Simulation summary

## Pu3Al [P4mm]
GAM results
DOS near E_F (about ±0.4 eV): 2.339 states/eV per atom
maximum local spin moment: 4.896 Bohr magnetons

## TaAu6Ni [P4/mmm]
DFT-r2SCAN results
formation energy from the elements: 0.17 eV/atom

## Pt₂PdNi₄ [R3m], spin-restricted
DFT-r2SCAN results
computed E_g: 0.00 eV

## Ba4Au2AsP [P2/m]
TASK results
computed minimum vertical band gap: 1.354 eV

## AuInGeSe₂S₂ [C2], ε_[100] = +1.6%, uniaxial
DFT-HSE06 results
longest Ge–X distance (X = first-shell neighbor): 2.371 Å
mean transverse normal strain: -0.366 %

## In₄AlPAs₄ [Cm], under biaxial strain of +1% in the (001) plane
DFT-PBEsol results
volume: 26.7 Å³/atom

## Nb₆MnMg [Pm3̄], ε_[111] = -1.6%, uniaxial
r2SCAN+SOC results
remark: doubtful: the average over energy may be far from the value at the Fermi level itself, and can even change the other way
DOS near E_F (about ±0.2 eV): 0.707 states/eV per atom

## SrP₆ [Fddd]
DFT-r2SCAN results
volume: 21.1 Å³/atom

## LaZrNbO6 [P-31c], on the lattice of LaTiNbO6
DFT-HSE06 results
incompressibility: 189 GPa

## ScSe [P6₃/mmc], using the ScTe cell parameters
r2SCAN+rVV10 results
DOS near E_F (about ±0.2 eV): 0.824 states/eV per atom
Voigt–Reuss–Hill shear modulus: 26.21 GPa
polycrystalline Young's modulus (Hill): 60.50 GPa
single-crystal elastic constant C11: 56.95 GPa
single-crystal elastic constant C12: -1.60 GPa
single-crystal elastic constant C13: 23.83 GPa

## LaCdPTe [R3̄m]
DFT-PBEsol results
Voigt–Reuss–Hill shear modulus: 9.26 GPa
polycrystalline Young's modulus (Hill): 24.99 GPa
single-crystal elastic constant C11: 76.58 GPa
single-crystal elastic constant C12: 21.82 GPa
single-crystal elastic constant C13: 13.28 GPa

## Pb5Cd2Se2Te5 [R3m]
DFT-r2SCAN results
volume: 31.3 Å³/atom